First-principles data

hexagonal vanadium disilicide [P6_222, No. 180], migration of the C interstitial, at the highest saddle for diffusion within the (001) plane, C next to 2 Si and 2 V | r2SCAN | d_min(C-Si) 1.81 Å | d_min(C-V) 1.82 Å | distance between the C atom and the closest Si site of the perfect lattice 1.44 Å | carbon hopping distance 1.30 Å
monoclinic hafnium dioxide [P2_1/c, No. 14], Hf-site Sr complexed with Hf-site Ti (Sr(Hf)–Ti(Hf)), in its lowest form at each charge | r2SCAN (remark: the pair may not be bound; not checked against measurements) | (-3/-2) thermodynamic transition level above the valence band edge 3.95 eV | pressure coefficient of ε(-2/-3) − EV 22 meV/GPa | pressure coefficient of EC − ε(-2/-3) -16 meV/GPa
FeSi-type ruthenium monosilicide, interstitial Pt atom (Pt(i)), with the pure elements as reservoirs | rev-vdW-DF2 with HSE06 band edges (remark: an unsure finite-size correction; a lower state may be missing; not checked against measurements) | defect formation enthalpy with the Fermi energy at midgap 5.29 eV | thermodynamically stable charge state at EF = E_VBM + Eg/2 0.00 e
[Ge(C6H4NO2)(OH)5]²⁻ dianion in the aqueous phase, octahedral, singlet, ligand bound by 1 carboxyl O; ligand, in any protonation state: picolinate | B3LYP-D4/C-PCM with no outer waters | highest harmonic vibrational frequency 3812 cm^-1
P21/c HfO2 with 12.5% of the cations replaced by Tb, charge-balanced by O vacancies at 3.12% site concentration, stress-free, one quasi-random Hf28Tb4O62 cell | r2SCAN (remark: not checked against measurements) | energy relative to the polar orthorhombic Pca2_1 phase -32.9 meV per formula unit
isolated Sn adatom on Ru(0001) at an A step (square microfacet) | PBEsol (remark: the same calculation in r2SCAN+rVV10 missed its lab check on metal adatoms) | atomic adsorption energy at the ascending step edge, relative to the free atom (negative if bound) -5.875 eV
amorphous In-Ga-Zn oxide (In:Ga:Zn = 2:1:2), O atom (bonded to 2 In, 1 Ga and 1 Zn; 3.55 Å from the defect) at interstitial H (charge -1; as a hydroxyl; nearest metals Ga at 2.3 Å, Ga at 2.5 Å, Ga at 2.6 Å, Zn at 2.6 Å and In at 2.6 Å) | r2SCAN (remark: such values missed their lab check; a learned potential made the glass; metals trap two of the electrons, and in HSE06 such forms are almost never as stable as charge +1; includes a lasting rearrangement of the glass) | ¹⁷O quadrupole coupling constant (C_Q) 1.92 MHz | quadrupolar asymmetry 0.81
tetragonal strontium titanium oxide, Ti-site Co (Co(Ti)), charge +1, spin 1, about C1 symmetry, nucleus: O with 1 Co at 1.86 Å, 1 Ti at 2.11 Å and 3 Sr at 2.65 to 2.75 Å, 1.86 Å from the atom with the most spin | r²SCAN on HSE06 geometries (remark: a lower, rearranged state exists; some of the distortion may be the host's own) | e²qQ/h for ¹⁷O -9.21 MHz | net unpaired spin inside the atomic Voronoi polyhedron -0.043 electrons
interstitial O2 in amorphous Ga-Zn-O (Ga:Zn = 5:1), mean over sites beside voids | r²SCAN + transition-state theory (remark: a learned potential made the glass; not checked against measurements; it may sooner change its charge at most sites; a lower hop is often missed; one hop doesn't show how mobile it is) | log10 of the lowest-energy-barrier O2 hop rate per second at 100 °C (charge 0) -10.5 | log10 of the lowest-energy-barrier O2 hop rate per second at 250 °C (charge 0) -4.0 | log10 of the lowest-energy-barrier O2 hop rate per second at 400 °C (charge 0) -0.3
wz-AlN:Be,Hf with 25% Be and 25% Hf as percentages of all cation sites, stress-free, one quasi-random Al24Be12Hf12N48 cell | r²SCAN+rVV10 | mean interatomic distance from Hf to its bonded neighbors 2.065 Å
mixed H/Cl-terminated Si(111) obtained by exchanging 5.2 H per nm² for Cl on the fully H-capped top Si atoms, one impact of a neutral 50 eV Ar atom, incident along the normal, aimed at a point 0.1 Å from the highest Si atom, on a line that passes 0.10 Å from H 1.5 Å above the top and 0.10 Å from Si at the top, slab at 0 K, depths below the host's highest atom, negative above it | r²SCAN molecular dynamics (remark: one trajectory, not a mean) | PE gain (t = 432.4 fs) 12.16 eV
α-cristobalite SiO2(101) with 4.9 single silanols per nm², band of the O-H stretch of hydrogen-bonded OH bonded to Si (one mode per cell) at the reacting site after the step O-Ru(C5H5)* + H2O → O-Ru(OH)* + CpH (earlier: RuCp2 binds at O-H and loses Cp as CpH), 1.6 nm² cell | r²SCAN+rVV10 (remark: the product may have lower forms) | average interatomic distance in the bonds that stretch 0.982 Å | k∥ (Cartesian, interatomic, along the bond) 38.7 eV/Å² | length of the H···O hydrogen bond 1.73 Å
vacant O site near the junction of Al2O3 with the (001) surface of Ge, 6.0 Å into the amorphous Al2O3 from interface 1, the upper (001) face of Ge against Al2O3, at a site bonded to 3 Al | TASK (remark: one site in one model; one charge is only metastable; includes a wider rearrangement of the stack; not converged with the cell's size; a lower structure may be missing; the same calculation in HSE06 missed its lab check) | trap energy ET − EV for the +2/+1 transition, referenced to the Ge valence band 3.67 eV | trap energy ET − EV for the +2/0 transition, referenced to the Ge valence band 2.49 eV
near-interface C adatom dangling bond over second-layer C, 3 × Si back bonds, SiO2 on polar 4H-SiC, 0.5 Å into the amorphous SiO2 from interface 1, the Si face, (0001), of 4H-SiC against SiO2, total charge 0, reaction: C• + H2 → C-H + H | HSE06 (remark: one path at one site in one model; this method missed its lab check) | reaction energy referenced to isolated reactants, with the products fully separated -0.12 eV
WC [P-6m2], free-standing 0.71 nm thick (0001) film, 5 atomic layers, both faces W-terminated, with 6.8 O atoms/nm² adsorbed in an ordered layer on the top face, 300 K, current along [11-20] | PBEsol on rescaled r²SCAN geometries (remark: not checked against measurements) | conductance per unit width in the ballistic limit (Fermi energy shifted by -0.2 eV) 5.37 G₀/nm | conductance per unit width in the ballistic limit (Fermi energy shifted by -0.1 eV) 4.72 G₀/nm | conductance per unit width in the ballistic limit (Fermi energy shifted by +0.1 eV) 4.66 G₀/nm | conductance per unit width in the ballistic limit (Fermi energy shifted by +0.2 eV) 4.42 G₀/nm
orthorhombic antimony(III) selenide, Se-site N (N(Se)), on the 4c site with 3 Sb neighbours at a mean 2.87 Å | HSE06 (remark: not checked against measurements) | (-1/+1) thermodynamic transition level above the valence band edge 0.40 eV | (-1/+1) thermodynamic transition level below the conduction band edge 1.04 eV
4H-SiC(0001) with one OH on every top-layer Si atom, ordered monolayer of the silanetriol C6H8O3Si (O-H* + R-Si(OH)3 → O-Si(OH)2R* + H2O, R = phenyl), 4.07 molecules per nm², 2 per cell | rev-vdW-DF2 (remark: this kind of calculation missed its lab check; on the hexagonally stacked one of this polytype's two terraces; such tilts were far too large; the silanes aren't cross-linked) | mean chain tilt from the substrate normal 29 deg
HfZrO4 [Pc], Ta on Hf's site next to a vacancy of Zr, polar orthorhombic phase, Hf and Zr in alternate (001) planes, charge -1, atom: Zr with 6 O at 2.00 to 2.27 Å, 3.8 Å from the defect | r2SCAN | ground-state Bader charge of Zr 2.63 e | Bader charge difference Δq of Zr (defective minus pristine crystal) -0.04 e
CH2OH/Rh(211) with 1.7 EtCp nm⁻² preadsorbed, 1.78 nm² cell | RPBE//rev-vdW-DF2 (remark: the same calculation in rev-vdW-DF2 missed its lab check on clean surfaces) | E_form (ref. CH4(g), H2O(g), H2(g)) 1.48 eV
monoclinic gallia, Ga-site Fe complexed with Ga-site Mg (Fe(Ga)–Mg(Ga)), charge 0, spin 2, on the Ga site with 6 O at a mean 2.00 Å and the Ga site with 6 O at a mean 2.00 Å, about C1 symmetry | DD-PBE0 on HSE06 geometries | total spin-up minus spin-down population of the Fe atoms 3.65 electrons | total spin-up minus spin-down population of the Ga atoms 0.04 electrons | total spin-up minus spin-down population of the Mg atoms 0.00 electrons | total spin-up minus spin-down population of the O atoms 0.31 electrons
an intermediate of the gas-phase protolysis IrCl(CO)3 + CH3CH(CH3)OH → Ir(CH3CH(CH3)O)(CO)3 + HCl, singlet, whose only reacting bonds are the old H-O and the new Ir-O, off the path | ωB97X-D3(BJ) | H-Cl internuclear distance for the bond formed in going from reactants to products 1.80 Å | MBO of the H–Cl bond that forms in the reaction 0.33
SiHCl3(ads) → SiHCl2(ads) + Cl(ads) on Si-terminated IrSi(011), axes b < a < c, at an Ir precoverage of 19.1 nm⁻², 1.57 nm² cell | harmonic transition-state theory on RPBE//rev-vdW-DF2 (remark: the surface itself rearranges; the saddle is mainly another motion than the bond's breaking) | log10 of the reactive sticking probability at 300 °C -10.9
F-decorated O vacancy close to the interface of Si4O5N2 on Si(001), 1.5 Å into the amorphous Si4O5N2 from interface 1 | HISS (remark: one site in one model; the passivant doesn't stay bonded at the defect; the same calculation in HSE06 missed its lab check) | trap energy ET − EV for the +1/-1 transition, referenced to the Si valence band 1.04 eV
*TiF4 + *SiI3 → *TiF3 + *SiFI3 on the mixed Si/Ti-terminated Ti5Si3(0001) surface | harmonic transition-state theory on optB88-vdW//rev-vdW-DF2 (remark: the same calculation in rev-vdW-DF2 missed its lab check on barriers; the program warned about an electronic state) | log10 of the forward rate constant in site⁻¹ s⁻¹ at 200 °C and unit coverages -6.4 | log10 of the forward rate constant in site⁻¹ s⁻¹ at 300 °C and unit coverages -3.0 | log10 of the forward rate constant in site⁻¹ s⁻¹ at 400 °C and unit coverages -0.6 | 300 °C reverse rate constant per site at unit coverages, log10(k/s⁻¹) 11.0